Relaxed structures from a DFT study of these cases, among others:
- a bilayer of α-In2Se3-type Al2Te3 (fourfold side up) on α-In2Se3-type Al2Te3 (fourfold side down) in AbBcA BcAaB stacking; sites lettered from the bottom, anions in capitals
- a bilayer of α-In2Se3-type Al2Te3 (fourfold side up) on α-In2Se3-type Al2Te3 (fourfold side down) in AbBcA CaBbC stacking; sites lettered from the bottom, anions in capitals
- a bilayer of α-In2Se3-type Al2Te3 (fourfold side up) on α-In2Se3-type Al2Te3 (fourfold side down) midway between AbBcA BcAaB and AbBcA CaBbC stacking; sites lettered from the bottom, anions in capitals
- a bilayer of α-In2Se3-type Al2Te3 (fourfold side up) on α-In2Se3-type Al2Te3 (fourfold side down) in AbBcA AbCcA stacking; sites lettered from the bottom, anions in capitals
- a bilayer of α-In2Se3-type Al2Te3 (fourfold side up) on α-In2Se3-type Al2Te3 (fourfold side down) sliding from AbBcA BcAaB to AbBcA CaBbC stacking; sites lettered from the bottom, anions in capitals
- a bilayer of α-In2Se3-type Al2Te3 (fourfold side up) on α-In2Se3-type Al2Te3 (fourfold side down) with its upper layer shifted 1/6 of the cell's long diagonal from AbBcA AbCcA stacking; sites lettered from the bottom, anions in capitals
- a bilayer of α-In2Se3-type Al2Te3 (fourfold side up) on α-In2Se3-type Al2Te3 (fourfold side down) with its upper layer shifted 5/12 of the cell's long diagonal from AbBcA AbCcA stacking; sites lettered from the bottom, anions in capitals
- a bilayer of α-In2Se3-type Al2Te3 (fourfold side up) on α-In2Se3-type Al2Te3 (fourfold side down) with its upper layer shifted 7/12 of the cell's long diagonal from AbBcA AbCcA stacking; sites lettered from the bottom, anions in capitals

They can include metastable forms, forms that only their symmetry keeps from distorting, and reference structures, such as a clean host or a free molecule. Many lattices were held, and may come from another functional.

A free-standing sheet (4 Al and 6 Te atoms), relaxed in r2SCAN+rVV10:
10
Lattice="3.5375 -2.0424 0 3.5375 2.0424 0 0 0 31" pbc="T T F"
Te 0 0 6.494
Al 2.358 0 7.739
Te 2.358 0 10.281
Al 4.717 0 11.978
Te 0 0 13.348
Te 0 0 17.652
Al 2.358 0 19.022
Te 4.717 0 20.719
Al 4.717 0 23.261
Te 0 0 24.506

A free-standing sheet (4 Al and 6 Te atoms), relaxed in r2SCAN+rVV10 with the layers' lateral shift held:
10
Lattice="3.5375 -2.0424 0 3.5375 2.0424 0 0 0 31" pbc="T T F"
Te 0.094 0 6.718
Al 2.451 0 7.963
Te 2.343 0 10.502
Al 4.636 0 12.201
Te 6.985 0 13.57
Te 1.27 0 17.43
Al 3.618 0 18.799
Te 5.911 0 20.498
Al 5.803 0 23.037
Te 1.085 0 24.282

A free-standing sheet (4 Al and 6 Te atoms), relaxed in r2SCAN+rVV10:
10
Lattice="3.5375 -2.0424 0 3.5375 2.0424 0 0 0 31" pbc="T T F"
Te 0 0 6.896
Al 2.358 0 8.141
Te 2.358 0 10.683
Al 4.717 0 12.379
Te 0 0 13.749
Te 2.358 0 17.251
Al 4.717 0 18.621
Te 0 0 20.317
Al 0 0 22.859
Te 2.358 0 24.104

A free-standing sheet (4 Al and 6 Te atoms), relaxed in r2SCAN+rVV10 with the layers' lateral shift held:
10
Lattice="3.5375 -2.0424 0 3.5375 2.0424 0 0 0 31" pbc="T T F"
Te 7.028 0 6.878
Al 2.312 0 8.123
Te 2.367 0 10.664
Al 4.756 0 12.359
Te 0.044 0 13.729
Te 2.904 0 17.271
Al 5.266 0 18.641
Te 0.58 0 20.336
Al 0.636 0 22.877
Te 2.995 0 24.122

A free-standing sheet (4 Al and 6 Te atoms), relaxed in r2SCAN+rVV10 with the layers' lateral shift held:
10
Lattice="3.5375 -2.0424 0 3.5375 2.0424 0 0 0 31" pbc="T T F"
Te 7.059 0 6.811
Al 2.342 0 8.057
Te 2.361 0 10.598
Al 4.73 0 12.294
Te 0.016 0 13.664
Te 3.521 0 17.336
Al 5.883 0 18.706
Te 1.176 0 20.402
Al 1.195 0 22.943
Te 3.554 0 24.189

A free-standing sheet (4 Al and 6 Te atoms), relaxed in r2SCAN+rVV10 with the layers' lateral shift held:
10
Lattice="3.5375 -2.0424 0 3.5375 2.0424 0 0 0 31" pbc="T T F"
Te 0.016 0 6.821
Al 2.374 0 8.067
Te 2.355 0 10.609
Al 4.703 0 12.304
Te 7.061 0 13.674
Te 4.142 0 17.326
Al 6.499 0 18.696
Te 1.772 0 20.391
Al 1.753 0 22.933
Te 4.111 0 24.179

A free-standing sheet (4 Al and 6 Te atoms), relaxed in r2SCAN+rVV10:
10
Lattice="3.5375 -2.0424 0 3.5375 2.0424 0 0 0 31" pbc="T T F"
Te 0 0 6.873
Al 2.358 0 8.119
Te 2.358 0 10.66
Al 4.717 0 12.353
Te 0 0 13.722
Te 4.717 0 17.278
Al 0 0 18.647
Te 2.358 0 20.34
Al 2.358 0 22.881
Te 4.717 0 24.127

A free-standing sheet (4 Al and 6 Te atoms), relaxed in r2SCAN+rVV10 with the layers' lateral shift held:
10
Lattice="3.5375 -2.0424 0 3.5375 2.0424 0 0 0 31" pbc="T T F"
Te 7.006 0 6.672
Al 2.291 0 7.917
Te 2.372 0 10.458
Al 4.776 0 12.155
Te 0.064 0 13.526
Te 5.832 0 17.474
Al 1.12 0 18.845
Te 3.524 0 20.542
Al 3.605 0 23.083
Te 5.965 0 24.328

A free-standing sheet (4 Al and 6 Te atoms), relaxed in rev-vdW-DF2:
10
Lattice="3.5458 -2.0472 0 3.5458 2.0472 0 0 0 32" pbc="T T F"
Te 0 0 7.007
Al 2.364 0 8.275
Te 2.364 0 10.839
Al 4.728 0 12.531
Te 0 0 13.921
Te 0 0 18.079
Al 2.364 0 19.469
Te 4.728 0 21.161
Al 4.728 0 23.725
Te 0 0 24.993

A free-standing sheet (4 Al and 6 Te atoms), relaxed in rev-vdW-DF2 with the layers' lateral shift held:
10
Lattice="3.5458 -2.0472 0 3.5458 2.0472 0 0 0 32" pbc="T T F"
Te 0.132 0 7.243
Al 2.494 0 8.512
Te 2.337 0 11.07
Al 4.618 0 12.769
Te 6.966 0 14.158
Te 1.307 0 17.842
Al 3.656 0 19.231
Te 5.936 0 20.93
Al 5.78 0 23.488
Te 1.05 0 24.757

A free-standing sheet (4 Al and 6 Te atoms), relaxed in rev-vdW-DF2:
10
Lattice="3.5458 -2.0472 0 3.5458 2.0472 0 0 0 32" pbc="T T F"
Te 0 0 7.426
Al 2.364 0 8.694
Te 2.364 0 11.258
Al 4.728 0 12.951
Te 0 0 14.341
Te 2.364 0 17.659
Al 4.728 0 19.049
Te 0 0 20.742
Al 0 0 23.306
Te 2.364 0 24.574

A free-standing sheet (4 Al and 6 Te atoms), relaxed in rev-vdW-DF2 with the layers' lateral shift held:
10
Lattice="3.5458 -2.0472 0 3.5458 2.0472 0 0 0 32" pbc="T T F"
Te 7.021 0 7.392
Al 2.294 0 8.66
Te 2.381 0 11.223
Al 4.786 0 12.917
Te 0.065 0 14.306
Te 2.89 0 17.694
Al 5.26 0 19.083
Te 0.574 0 20.777
Al 0.661 0 23.34
Te 3.025 0 24.608

A free-standing sheet (4 Al and 6 Te atoms), relaxed in rev-vdW-DF2 with the layers' lateral shift held:
10
Lattice="3.5458 -2.0472 0 3.5458 2.0472 0 0 0 32" pbc="T T F"
Te 7.054 0 7.325
Al 2.327 0 8.593
Te 2.373 0 11.157
Al 4.758 0 12.849
Te 0.035 0 14.239
Te 3.511 0 17.761
Al 5.879 0 19.151
Te 1.173 0 20.843
Al 1.219 0 23.407
Te 3.583 0 24.675

A free-standing sheet (4 Al and 6 Te atoms), relaxed in rev-vdW-DF2 with the layers' lateral shift held:
10
Lattice="3.5458 -2.0472 0 3.5458 2.0472 0 0 0 32" pbc="T T F"
Te 0.018 0 7.336
Al 2.381 0 8.605
Te 2.36 0 11.169
Al 4.712 0 12.86
Te 7.075 0 14.249
Te 4.153 0 17.751
Al 6.516 0 19.14
Te 1.777 0 20.831
Al 1.755 0 23.395
Te 4.119 0 24.664

A free-standing sheet (4 Al and 6 Te atoms), relaxed in rev-vdW-DF2:
10
Lattice="3.5458 -2.0472 0 3.5458 2.0472 0 0 0 32" pbc="T T F"
Te 0 0 7.368
Al 2.364 0 8.636
Te 2.364 0 11.201
Al 4.728 0 12.891
Te 0 0 14.28
Te 4.728 0 17.72
Al 0 0 19.109
Te 2.364 0 20.799
Al 2.364 0 23.364
Te 4.728 0 24.632

A free-standing sheet (4 Al and 6 Te atoms), relaxed in rev-vdW-DF2 with the layers' lateral shift held:
10
Lattice="3.5458 -2.0472 0 3.5458 2.0472 0 0 0 32" pbc="T T F"
Te 6.998 0 7.195
Al 2.272 0 8.463
Te 2.386 0 11.024
Al 4.806 0 12.72
Te 0.085 0 14.108
Te 5.825 0 17.892
Al 1.104 0 19.28
Te 3.524 0 20.976
Al 3.637 0 23.537
Te 6.003 0 24.805

A free-standing sheet (4 Al and 6 Te atoms), relaxed in optB86b-vdW:
10
Lattice="3.5416 -2.0448 0 3.5416 2.0448 0 0 0 32" pbc="T T F"
Te 0 0 7.009
Al 2.361 0 8.279
Te 2.361 0 10.841
Al 4.722 0 12.532
Te 0 0 13.923
Te 0 0 18.077
Al 2.361 0 19.468
Te 4.722 0 21.159
Al 4.722 0 23.721
Te 0 0 24.991

A free-standing sheet (4 Al and 6 Te atoms), relaxed in optB86b-vdW with the layers' lateral shift held:
10
Lattice="3.5416 -2.0448 0 3.5416 2.0448 0 0 0 32" pbc="T T F"
Te 0.127 0 7.239
Al 2.486 0 8.509
Te 2.334 0 11.066
Al 4.617 0 12.763
Te 6.963 0 14.153
Te 1.3 0 17.847
Al 3.647 0 19.237
Te 5.929 0 20.934
Al 5.778 0 23.491
Te 1.054 0 24.761

A free-standing sheet (4 Al and 6 Te atoms), relaxed in optB86b-vdW:
10
Lattice="3.5416 -2.0448 0 3.5416 2.0448 0 0 0 32" pbc="T T F"
Te 0 0 7.425
Al 2.361 0 8.695
Te 2.361 0 11.258
Al 4.722 0 12.948
Te 0 0 14.339
Te 2.361 0 17.661
Al 4.722 0 19.052
Te 0 0 20.742
Al 0 0 23.305
Te 2.361 0 24.575

A free-standing sheet (4 Al and 6 Te atoms), relaxed in optB86b-vdW with the layers' lateral shift held:
10
Lattice="3.5416 -2.0448 0 3.5416 2.0448 0 0 0 32" pbc="T T F"
Te 7.015 0 7.39
Al 2.293 0 8.66
Te 2.378 0 11.221
Al 4.779 0 12.913
Te 0.062 0 14.303
Te 2.889 0 17.697
Al 5.256 0 19.087
Te 0.573 0 20.779
Al 0.658 0 23.34
Te 3.02 0 24.61

A free-standing sheet (4 Al and 6 Te atoms), relaxed in optB86b-vdW with the layers' lateral shift held:
10
Lattice="3.5416 -2.0448 0 3.5416 2.0448 0 0 0 32" pbc="T T F"
Te 7.048 0 7.324
Al 2.326 0 8.594
Te 2.37 0 11.156
Al 4.751 0 12.847
Te 0.033 0 14.237
Te 3.509 0 17.763
Al 5.874 0 19.153
Te 1.172 0 20.844
Al 1.216 0 23.406
Te 3.577 0 24.676

A free-standing sheet (4 Al and 6 Te atoms), relaxed in optB86b-vdW with the layers' lateral shift held:
10
Lattice="3.5416 -2.0448 0 3.5416 2.0448 0 0 0 32" pbc="T T F"
Te 0.018 0 7.336
Al 2.379 0 8.606
Te 2.357 0 11.168
Al 4.707 0 12.858
Te 7.067 0 14.248
Te 4.148 0 17.752
Al 6.508 0 19.142
Te 1.775 0 20.832
Al 1.753 0 23.394
Te 4.114 0 24.664

A free-standing sheet (4 Al and 6 Te atoms), relaxed in optB86b-vdW:
10
Lattice="3.5416 -2.0448 0 3.5416 2.0448 0 0 0 32" pbc="T T F"
Te 0 0 7.367
Al 2.361 0 8.637
Te 2.361 0 11.2
Al 4.722 0 12.889
Te 0 0 14.279
Te 4.722 0 17.721
Al 0 0 19.111
Te 2.361 0 20.8
Al 2.361 0 23.363
Te 4.722 0 24.633

A free-standing sheet (4 Al and 6 Te atoms), relaxed in optB86b-vdW with the layers' lateral shift held:
10
Lattice="3.5416 -2.0448 0 3.5416 2.0448 0 0 0 32" pbc="T T F"
Te 6.991 0 7.195
Al 2.27 0 8.465
Te 2.384 0 11.025
Al 4.799 0 12.718
Te 0.083 0 14.108
Te 5.819 0 17.892
Al 1.103 0 19.282
Te 3.519 0 20.975
Al 3.632 0 23.535
Te 5.995 0 24.805

A free-standing sheet (2 Al and 3 Te atoms), relaxed in optB86b-vdW:
5
Lattice="3.5416 -2.0448 0 3.5416 2.0448 0 0 0 32" pbc="T T F"
Te 0 0 12.545
Al 2.361 0 13.815
Te 2.361 0 16.376
Al 4.722 0 18.068
Te 0 0 19.455

A free-standing sheet (2 Al and 3 Te atoms), relaxed in LDA with the lattice free:
5
Lattice="3.4945 -2.0176 0 3.4945 2.0176 0 0 0 21" pbc="T T F"
Te 0 0 7.081
Al 2.33 0 8.338
Te 2.33 0 10.874
Al 4.659 0 12.536
Te 0 0 13.909

A free-standing sheet (4 Al and 6 Te atoms), relaxed in LDA:
10
Lattice="3.4945 -2.0176 0 3.4945 2.0176 0 0 0 31" pbc="T T F"
Te 0 0 6.612
Al 2.33 0 7.87
Te 2.33 0 10.407
Al 4.659 0 12.068
Te 0 0 13.445
Te 0 0 17.555
Al 2.33 0 18.932
Te 4.659 0 20.593
Al 4.659 0 23.13
Te 0 0 24.388

A free-standing sheet (4 Al and 6 Te atoms), relaxed in LDA with the layers' lateral shift held:
10
Lattice="3.4945 -2.0176 0 3.4945 2.0176 0 0 0 31" pbc="T T F"
Te 0.097 0 6.842
Al 2.425 0 8.1
Te 2.307 0 10.634
Al 4.581 0 12.297
Te 6.898 0 13.675
Te 1.256 0 17.325
Al 3.573 0 18.703
Te 5.847 0 20.366
Al 5.729 0 22.9
Te 1.068 0 24.158

A free-standing sheet (4 Al and 6 Te atoms), relaxed in LDA:
10
Lattice="3.4945 -2.0176 0 3.4945 2.0176 0 0 0 31" pbc="T T F"
Te 0 0 7.071
Al 2.33 0 8.33
Te 2.33 0 10.867
Al 4.659 0 12.527
Te 0 0 13.908
Te 2.33 0 17.092
Al 4.659 0 18.473
Te 0 0 20.133
Al 0 0 22.67
Te 2.33 0 23.929

A free-standing sheet (4 Al and 6 Te atoms), relaxed in LDA with the layers' lateral shift held:
10
Lattice="3.4945 -2.0176 0 3.4945 2.0176 0 0 0 31" pbc="T T F"
Te 6.922 0 7.033
Al 2.263 0 8.291
Te 2.348 0 10.828
Al 4.714 0 12.489
Te 0.06 0 13.869
Te 2.852 0 17.131
Al 5.188 0 18.511
Te 0.564 0 20.172
Al 0.649 0 22.709
Te 2.979 0 23.967

A free-standing sheet (4 Al and 6 Te atoms), relaxed in LDA with the layers' lateral shift held:
10
Lattice="3.4945 -2.0176 0 3.4945 2.0176 0 0 0 31" pbc="T T F"
Te 6.952 0 6.962
Al 2.293 0 8.22
Te 2.34 0 10.757
Al 4.689 0 12.417
Te 0.034 0 13.796
Te 3.461 0 17.204
Al 5.795 0 18.583
Te 1.154 0 20.243
Al 1.202 0 22.78
Te 3.532 0 24.038

A free-standing sheet (4 Al and 6 Te atoms), relaxed in LDA with the layers' lateral shift held:
10
Lattice="3.4945 -2.0176 0 3.4945 2.0176 0 0 0 31" pbc="T T F"
Te 0.009 0 6.972
Al 2.338 0 8.23
Te 2.328 0 10.769
Al 4.652 0 12.427
Te 6.98 0 13.806
Te 4.086 0 17.194
Al 6.414 0 18.573
Te 1.749 0 20.231
Al 1.738 0 22.77
Te 4.068 0 24.028

A free-standing sheet (4 Al and 6 Te atoms), relaxed in LDA:
10
Lattice="3.4945 -2.0176 0 3.4945 2.0176 0 0 0 31" pbc="T T F"
Te 0 0 7.01
Al 2.33 0 8.268
Te 2.33 0 10.806
Al 4.659 0 12.463
Te 0 0 13.843
Te 4.659 0 17.157
Al 0 0 18.537
Te 2.33 0 20.194
Al 2.33 0 22.732
Te 4.659 0 23.99

A free-standing sheet (4 Al and 6 Te atoms), relaxed in LDA with the layers' lateral shift held:
10
Lattice="3.4945 -2.0176 0 3.4945 2.0176 0 0 0 31" pbc="T T F"
Te 6.929 0 6.796
Al 2.27 0 8.054
Te 2.345 0 10.59
Al 4.709 0 12.251
Te 0.055 0 13.628
Te 5.769 0 17.372
Al 1.115 0 18.749
Te 3.479 0 20.41
Al 3.554 0 22.946
Te 5.885 0 24.204

A free-standing sheet (2 Al and 3 Te atoms), relaxed in LDA:
5
Lattice="3.4945 -2.0176 0 3.4945 2.0176 0 0 0 31" pbc="T T F"
Te 0 0 12.086
Al 2.33 0 13.344
Te 2.33 0 15.88
Al 4.659 0 17.542
Te 0 0 18.914

A free-standing sheet (4 Al and 6 Te atoms), relaxed in r2SCAN+rVV10 with the layers' lateral shift held:
10
Lattice="3.5375 -2.0424 0 3.5375 2.0424 0 0 0 31" pbc="T T F"
Te 3.522 1.977 6.761
Al 2.343 -0.064 8.007
Te 2.361 0.012 10.547
Al 4.73 0.055 12.245
Te 3.553 -1.98 13.615
Te 3.522 0.448 17.385
Al 5.883 0.455 18.755
Te 1.177 0.499 20.453
Al 1.195 0.575 22.993
Te 3.553 0.576 24.239
